- wurtzite GaN, iron at the gallium position, charge +1, 4 unpaired electrons: r2SCAN meta-GGA (remark: sensitive to a small gap between the defect's levels) longitudinal force constant ΦL(Fe–N) for the 3 N atoms nearest to Fe 8.3 eV/Å², k_stretch(Fe–N) for the 4th nearest N 8.2 eV/Å²